Computed values

formula & space group & functional & Hill shear modulus [GPa] & VRH-averaged elastic modulus E [GPa] & stiffness matrix element C11 [GPa] & stiffness matrix element C12 [GPa] & stiffness matrix element C13 [GPa] & stiffness matrix element C33 [GPa] \\
\hline
Cd₃Hg₂STe₄ & R3m, rhombohedral & DFT-PBEsol & 13.92 & 37.74 & 66.23 & 34.31 & 30.05 & 71.50 \\